With r²SCAN, we obtain for KTaO3 [Pm-3m] (+1% biaxial strain in the (110) plane, other dimensions held) (remark: doubtful) a hole eff. mass (directional harmonic avg.) of 1.496 mₑ.

With EAM (force field), we obtain for orthorhombic TaNi3 [Pmmn, No. 59] an isotropic shear modulus μ (Hill approximation) of 80.87 GPa, an E_Hill of 214.3 GPa, a ν (Hill average) of 0.325, a polycrystalline longitudinal sound velocity of 5.011 km/s, a polycrystalline shear wave velocity of 2.551 km/s and a Debye temperature from elastic constants of 372.5 K.

Calculations on EuSrTi2O6 [I-42m] (at 4 GPa) with GGA-PBEsol yield a ΔV/V0 of -2.025 %.

Calculations on hexagonal CaLaGdCu6 [P63/mmc, No. 194] with HSE yield a calculated energy gap of 0.0 eV.

Calculations on rhombohedral In2Al5P3As4 [R3m, No. 160] (P = 3 GPa) with MACE-MPA-0+D3(BJ) (machine-learned potential) yield a volume of 22 Å3/atom.

Calculations on MnPdP [Pmmn] (spins parallel) with r²SCAN yield a max. atomic spin moment ms of 2.110 μB.

With GGA-PBEsol, we obtain for hexagonal Ag3InSn2 [P6/mmm, No. 191] (remark: without LO-TO splitting) an ω_max(Γ) of 172 1/cm.

With HSE06+D3, we obtain for monoclinic C13H10N4O5 [C2, No. 5] (+3% biaxial strain parallel to (010)) a maximum first-shell bond length around carbon of 1.458 angstrom and an out-of-plane strain ε⊥ for the (010) orientation of -1.754 %.